Within HSE06, an AlTaTiW(1 1 0) slab [P4mm, No. 99] (t$_{film}$ = 6.9 Å) is found to have a density of states within about 0.2 eV of the Fermi level of 0.516 states/eV per atom. Within optB86b-vdW, Sr2CaAu [Pnma] is found to have a density of states within about 0.4 eV of the Fermi level of 0.936 states/eV per atom.